DFT results

When a (001)-oriented monoclinic IrCo surface [C2/m] (17.3 Å film) is calculated with PBEsol, the mean nearest-neighbour distance is 2.503 Å, the geometric slab thickness excluding atomic radii is 15.90 Å and the minimum nearest-neighbour distance is 2.444 Å. We ran PBEsol on the (10-10) surface plane of hexagonal silver chloride (AgCl) [P6<sub>3</sub>mc] (10.9 Å film) and found that its mean nearest-neighbour distance is 2.491 Å, its geometric slab thickness excluding atomic radii is 8.284 Å and its minimum nearest-neighbour distance is 2.452 Å. When a sheet of Hf2VS3Te3 [Cm] (2 layers) is calculated with rev-vdW-DF2 (remark: doubtful), the mean nearest-neighbour distance is 2.564 Å, the thickness t measured between outermost atomic centres is 9.690 Å and the mean layer spacing is 6.353 Å. We ran PBE on the (111) surface plane of cubic nickel diarsenide (NiAs<sub>2</sub>) [Fm-3m] (10.2 Å film) and found that its mean nearest-neighbour distance is 2.511 Å, its geometric slab thickness excluding atomic radii is 8.253 Å and its minimum nearest-neighbour distance is 2.495 Å.